orthorhombic Ba5Zn4Cd2 (Amm2, no. 38); PET-OMat-S (machine-learned potential); polycrystalline shear wave velocity: 1.172 km s⁻¹; elastic Debye temperature θD: 120.9 K
orthorhombic MgGeAsP (I212121, no. 24); DFT-PBEsol; polycrystalline shear wave velocity: 2.753 km s⁻¹; elastic Debye temperature θD: 321.0 K
CrPt3 (P63/mmc); DFT-r2SCAN; polycrystalline shear wave velocity: 1.998 km s⁻¹; elastic Debye temperature θD: 271.9 K
rhombohedral Au3TaSeS3 (R3m, no. 160); DFT-r2SCAN; polycrystalline shear wave velocity: 1.564 km s⁻¹; elastic Debye temperature θD: 174.1 K
orthorhombic TaNbPt4Al10 (Cmmm, no. 65); DFT-HSE06; polycrystalline shear wave velocity: 2.771 km s⁻¹; elastic Debye temperature θD: 371.5 K
triclinic TaNb2Si5Ge (P1, no. 1); PET-OMAD-S (machine-learned potential); polycrystalline shear wave velocity: 4.033 km s⁻¹; elastic Debye temperature θD: 542.7 K
La2FeMoCu2Al10 (C2); SevenNet-l3i5 (machine-learned potential); polycrystalline shear wave velocity: 2.260 km s⁻¹; elastic Debye temperature θD: 288.4 K
IrRhAl6 (C2/m); PET-MAD-S 1.6 (machine-learned potential); polycrystalline shear wave velocity: 3.099 km s⁻¹; elastic Debye temperature θD: 415.7 K
hexagonal NbMo2N3 (P6322, no. 182); PET-MAD-S 1.6 (machine-learned potential); polycrystalline shear wave velocity: 4.329 km s⁻¹; elastic Debye temperature θD: 658.3 K
monoclinic Ta3Mo3CN5 (P2, no. 3); PET-OMAD-S (machine-learned potential); polycrystalline shear wave velocity: 3.909 km s⁻¹; elastic Debye temperature θD: 594.3 K
Sc2Ti2Ni8AlGa3 (Cm); SevenNet-0 (machine-learned potential); polycrystalline shear wave velocity: 2.336 km s⁻¹; elastic Debye temperature θD: 325.9 K
orthorhombic Ti3Ir2NiGa2Si (Amm2, no. 38); MACE-MPA-0 (machine-learned potential); polycrystalline shear wave velocity: 2.631 km s⁻¹; elastic Debye temperature θD: 359.5 K
monoclinic Ba2ZnCdO2S2 (Cm, no. 8); SevenNet-0+D3(BJ) (machine-learned potential); polycrystalline shear wave velocity: 1.984 km s⁻¹; elastic Debye temperature θD: 233.9 K
monoclinic Cs3Bi3S3Te2Se (Cm, no. 8); DFT-PBEsol; polycrystalline shear wave velocity: 1.718 km s⁻¹; elastic Debye temperature θD: 176.9 K
monoclinic Ca3LaPt2Si2 (Pm, no. 6); PET-OMAD-S (machine-learned potential); polycrystalline shear wave velocity: 1.840 km s⁻¹; elastic Debye temperature θD: 213.3 K
tetragonal Pt6Cu3NiAl6 (I4mm, no. 107); PET-OMat-S (machine-learned potential); polycrystalline shear wave velocity: 2.095 km s⁻¹; elastic Debye temperature θD: 287.8 K
orthorhombic NaLi2Sc6Nb3N12 (Fmm2, no. 42); DFT-PBEsol; polycrystalline shear wave velocity: 4.898 km s⁻¹; elastic Debye temperature θD: 728.1 K
triclinic CuAg3Zn2Si2S8 (P1, no. 1); PET-OMat-S+D3(BJ) (machine-learned potential); polycrystalline shear wave velocity: 2.235 km s⁻¹; elastic Debye temperature θD: 277.7 K
CuAgSi4P6 (Cm); DFT-PBEsol; polycrystalline shear wave velocity: 3.689 km s⁻¹; elastic Debye temperature θD: 464.3 K
Ti8Fe3CoIn4 (P1); PET-OMat-S (machine-learned potential); polycrystalline shear wave velocity: 2.282 km s⁻¹; elastic Debye temperature θD: 297.6 K
monoclinic Ti2Nb4Ni9 (Cm, no. 8); PET-OMat-S (machine-learned potential); polycrystalline shear wave velocity: 2.427 km s⁻¹; elastic Debye temperature θD: 342.9 K
tetragonal Ni5PdFe2 (I4/mmm, no. 139); PET-OMat-S (machine-learned potential); polycrystalline shear wave velocity: 3.125 km s⁻¹; elastic Debye temperature θD: 456.3 K
monoclinic NbV2Cr (C2/m, no. 12); DFT-PBEsol; polycrystalline shear wave velocity: 2.038 km s⁻¹; elastic Debye temperature θD: 288.3 K
monoclinic CuGaSTe (Cc, no. 9); DFT-PBEsol; polycrystalline shear wave velocity: 2.377 km s⁻¹; elastic Debye temperature θD: 281.0 K
triclinic BaAg2VSe3S (P1, no. 1); SevenNet-l3i5 (machine-learned potential) (remark: doubtful: it relaxed to a cell whose proportions differ from the given one's by over 8%); polycrystalline shear wave velocity: 1.460 km s⁻¹; elastic Debye temperature θD: 161.3 K
LaYCu2S2Te2 (Pc); PET-MAD-S 1.6+D3(BJ) (machine-learned potential); polycrystalline shear wave velocity: 2.134 km s⁻¹; elastic Debye temperature θD: 252.6 K
orthorhombic Sr5CaAs4P2 (Amm2, no. 38); MACE-MPA-0 (machine-learned potential); polycrystalline shear wave velocity: 2.551 km s⁻¹; elastic Debye temperature θD: 273.6 K
RbSc5Te7Se (Cm); PET-OMat-S (machine-learned potential); polycrystalline shear wave velocity: 1.932 km s⁻¹; elastic Debye temperature θD: 202.1 K
orthorhombic Cd2Hg4Zn6Te3Se9 (Fmm2, no. 42); MACE-MPA-0 (machine-learned potential); polycrystalline shear wave velocity: 1.661 km s⁻¹; elastic Debye temperature θD: 181.6 K
triclinic CsLiTeBr5Cl (P1, no. 1); SevenNet-l3i5+D3(BJ) (machine-learned potential); polycrystalline shear wave velocity: 1.164 km s⁻¹; elastic Debye temperature θD: 116.7 K
hexagonal Mg6MnGa2 (P-62m, no. 189); DFT-PBEsol (remark: not the ground state); polycrystalline shear wave velocity: 2.993 km s⁻¹; elastic Debye temperature θD: 370.3 K
triclinic Mn2Fe7Co (P1, no. 1); MEAM (force field); polycrystalline shear wave velocity: 3.122 km s⁻¹; elastic Debye temperature θD: 456.7 K